Computed values

NiPtSi₂ (space group P2₁/m); DFT-r2SCAN; net magnetic moment μ: 0.00 μB per atom
ZnTiNb₂O₈ (space group P2); DFT-HSE06; calculated Eg: 4.22 eV
Ba₈AuBi₅ (space group I4̄); r2SCAN+rVV10; atomic volume: 41.8 Å^3/atom
In₅Bi₂Te(114) surface (space group I4/mcm); r2SCAN+rVV10; surface formation energy: 0.44 J/m²
inverse spinel Zn2SnO4 (space group Imma); r2SCANh; net magnetic moment μ: 0.00 μB per atom
Cu₁₆Mg₈Sn₇RuTe₃₂ (space group I4̄2m); r2SCAN+rVV10; atomic volume: 29.2 Å^3/atom
Sr₅Cr₅O₁₄ (space group R3̄m); r2SCAN+rVV10; atomic volume: 12.4 Å^3/atom
dolomite CaMg(CO₃)₂ (space group R3̄); DFT-r2SCAN; net magnetic moment μ: 0.00 μB per atom